{"formula": "(0 1 1) IrGe surface", "sg": "#62", "xc": "r2SCAN", "remark": "on (011), next to Ir", "energy of dissociatively adsorbed H2 with adjacent fragments, using the r²SCAN functional [eV]": -0.45}
{"formula": "(1 1 2) LaPdAg2 surface", "sg": "#139", "xc": "r2SCAN", "electron work function [eV]": 3.45}
{"formula": "Y5SbTe4", "sg": "#87", "case": "element: Sb", "xc": "r2SCAN+rVV10, calibrated", "¹²¹Sb Mössbauer isomer shift [mm/s]": 1.79}
{"formula": "Al2CTe", "sg": "#122", "case": "cobalt interstitial defect", "xc": "the study of a defect (r2SCAN, against HSE06's band edges)", "energy of formation of the defect with the Fermi energy at the gap centre, in the growth limit that favours it [eV]": 2.16, "interstitial E_f at E_F = E_g/2 (elemental chemical potential) [eV]": 1.47}
{"formula": "TiV2Mo", "sg": "Immm", "xc": "r2SCAN+rVV10", "maximum atomic magnetic moment μ_max [μ_B]": 0.61, "saturation magnetisation μ_0M_s [T]": 0.00, "abs(P(E_F)) [%]": 0.00, "energy by which FM order is favored over the best competing order [meV per magnetic atom]": -5}
{"formula": "Hf3BTe3", "sg": "#11", "xc": "r2SCAN", "mass per unit volume [g/cm³]": 9.38, "formation energy with respect to competing phases [meV/atom]": 25, "cohesive energy [eV atom⁻¹]": 5.48, "D(E_F) [per eV per atom]": 0.28}
{"formula": "(0 1 0) orthorhombic Cu8GeS6 surface", "xc": "r2SCAN", "IP [eV]": 5.29}
{"formula": "hexagonal antiperovskite Ba3SbN", "sg": "P63/mmc", "case": "(21-30) surface", "xc": "r2SCAN+rVV10", "remark": "perhaps lowered by a distortion", "surface energy [J m-2]": 0.67}
{"formula": "Sc4Te4Se", "sg": "I4/m", "xc": "r2SCAN", "magnetization M [μB per atom]": 0.00}
{"formula": "V5Ge", "sg": "#65", "xc": "PBEsol", "shear elastic modulus [GPa]": 70, "E [GPa]": 187}
{"formula": "HfBe5", "sg": "P6/mmm", "xc": "r2SCAN", "formation energy per atom [eV atom⁻¹]": -0.25}
{"formula": "davemaoite (calcium metasilicate)", "sg": "#221", "xc": "HSE06", "calculated bandgap energy [eV]": 5.85}
{"formula": "Sr8BiZr7O24", "sg": "P-1", "xc": "r2SCAN0", "maximum atomic magnetic moment μ_max [μ_B]": 0.16, "saturation magnetisation μ_0M_s [T]": 0.02}
{"formula": "V36Rh17PdC18", "sg": "#187", "xc": "r2SCAN", "shear elastic modulus [GPa]": 110, "E [GPa]": 289}
{"formula": "zirconium tungstate", "sg": "#164", "xc": "r2SCAN", "remark": "relaxed again to a c axis 7% shorter than its try's", "high-frequency dielectric constant": 3.72}
{"formula": "Ni5Si2", "sg": "#66", "xc": "r2SCAN", "Wulff-shape surface energy Σγ_hkl A_hkl/ΣA_hkl [J m-2]": 2.02, "percentage of total facet area from the dominant form in the equilibrium morphology [%]": 30, "Wulff shape flatness": 1, "particle elongation (Gibbs–Wulff construction)": 1.01, "Wulff crystal sphericity": 0.95, "E_form (5 nm NP) [eV atom⁻¹]": -0.259}